{"compound": "ordered Mg0.5Zn0.5O", "space_group": "Pm", "system": "+2% biaxial strain parallel to (010)", "method": "PET-OMAD-S (machine-learned potential)", "E_strain [meV/atom]": 5.346, "average of the two in-plane principal stresses (tension taken as positive) [GPa]": 3.704}